Simulation summary

When BF3 adsorbed on bare Pt(111) (coverage 0.94 per nm², intact) is calculated with r²SCAN+rVV10, the minimum non-bonding separation of adsorbate F from surface Pt is 3.14 angstrom and the largest adsorption-induced change in B-F bond length is 0.004 angstrom.